Calculated properties

At the PBEsol level, the (10-10) Zr₃O surface (space group R-3c) (film thickness 6.5 Å) shows a surface formation energy of 1.98 J/m^2.
According to vdW-DF-C09, the (10-10) Pt₂ScLaGe₂ surface (space group P-3m1) (film thickness 7.6 Å) (remark: doubtful: it includes the strain energy of another functional's geometry) has a surface formation energy of 1.98 J/m^2.
At the LDA level, the (1 0 0) CaKAs surface (space group P4/nmm) (film thickness 12.7 Å) (remark: doubtful: it includes the strain energy of another functional's geometry) shows a surface formation energy of 0.55 J/m^2.
According to PBEsol, the (10-11) surface of AlB2-type HfB2 (space group P6/mmm) (14.9 Å film) has a surface formation energy of 3.29 J/m^2.